| Crystal | Space group | Theory | DOS within ~0.2 eV of E<sub>F</sub> [states/eV per atom] | Spin polarization ratio near the Fermi energy [%] | Highest spin magnetic moment among all atomic sites [Bohr magnetons] |
|---|---|---|---|---|---|
| Co-Pd-Ni compound Co<sub>2</sub>Pd<sub>3</sub>Ni<sub>3</sub> | Pmmm | vdW-DF-cx | 1.506 | -77.99 | 1.832 |